DFT results

Within optB88-vdW//rev-vdW-DF2, MoOI2 adsorbed on Mo(111) (remark: the same calculation in rev-vdW-DF2 missed its lab check on binding energies; a bond is so stretched that an adsorbate may be little more than its pieces) is found to have a harmonic free energy of adsorption at 10 Pa (200 °C) of -5.64 eV, a harmonic free energy of adsorption at 10 Pa (300 °C) of -5.33 eV and a harmonic free energy of adsorption at 10 Pa (400 °C) of -5.03 eV.